We ran PBE+U on Sr4Mn6WO16 in I-4m2 and found that its lattice constant a is 9.658 Å and its lattice constant c is 9.918 Å.
When In5PAs4 in R3m is calculated with PBE+D4, the formation energy is -0.18 eV/atom.
We ran vdW-DF on Nb2Mo2CO3 in P3m1 and found that its density of states within about 0.2 eV of the Fermi level is 0.528 states/eV per atom.
We ran DFT (PBE) on Hf3Zr3Ge2O16 in C2 (remark: doubtful) and found that its electron effective mass is 1.35 m_e.
When CoIr2NiAl4 in I4mm is calculated with DFT (LDA), the density of states within about 0.2 eV of the Fermi level is 0.381 states/eV per atom.
When Ce2ZrO6 in I4/mmm is calculated with HSE03, the calculated smallest direct gap is 3.288 eV.
When Ni4PtGe3 in Pm (constrained to the Ni4SiGe3 lattice) is calculated with LAK, the density of states within about 0.2 eV of the Fermi level is 0.529 states/eV per atom.
We ran DFT (PBEsol) on Hf3Ti5N8 in P2/m and found that its density of states within about 0.4 eV of the Fermi level is 0.383 states/eV per atom.
When cubic perovskite SrZrO3 (at 5 GPa) is calculated with DFT (LDA) (remark: doubtful), the hole mass (harmonic mean over directions) is 1.178 m_e.
We ran DFT (r2SCAN) on GaAl2P3 in I-4m2 and found that its elastic constant C13 is 65.99 GPa, its elastic constant C33 is 138.6 GPa, its elastic constant C44 is 63.07 GPa, its Poisson's ratio (Hill average) is 0.258, its Vickers hardness (empirical estimate) is 7.852 GPa and its longitudinal speed of sound in a polycrystal is 7.366 km/s.
We ran DFT (PBEsol) on α-Ge3N4 (under biaxial strain of -1.5% in the (11-20) plane) and found that its calculated smallest direct gap is 2.344 eV.
We ran SevenNet-l3i5 (machine-learned potential) on La2YScO6 in P3m1 and found that its lowest optical phonon at the zone centre (negative if imaginary) is 50.34 cm⁻¹.
When B7N4P3 in R3m ((0001) biaxial strain, ε_∥ = +1.5%, ε_⊥ = 0) is calculated with DFT (PBEsol), the mean distance to the nearest neighbour is 1.664 Å, the shortest distance from P to its first shell of neighbours is 1.831 Å and the longest distance from P to its first shell of neighbours is 1.972 Å.
When TiSi2GeO8 in P-1 (at 12 GPa) is calculated with GW (G0W0@PBEsol), the calculated band gap is 4.05 eV.
When KTaO3 in Pm-3m (uniaxial [111] strain of -4.5%) is calculated with DFT (PBE) (remark: doubtful), the lowest optical phonon at the zone centre (negative if imaginary) is 38.20 cm⁻¹.
We ran DFT (r2SCAN) on layered hexagonal AlN (relaxed from P63/mmc) and found that its shear modulus (Hill average) is 133.1 GPa, its Young's modulus (Hill average) is 333.1 GPa, its energy relative to the zinc blende structure is 95.59 meV/atom, its Poisson's ratio (Hill average) is 0.252 and its longitudinal speed of sound in a polycrystal is 10.73 km/s. In the lab, AlN (P63mc) shows a shear modulus of 130.8 GPa, a Poisson's ratio of 0.26 and a longitudinal speed of sound of 10.45 km/s (ceramic, sintered, 4-6 um grains, 1-2% voids). In the lab, AlN (phase not stated) shows a Young's modulus of 300 GPa (ceramic, solid-phase sintered).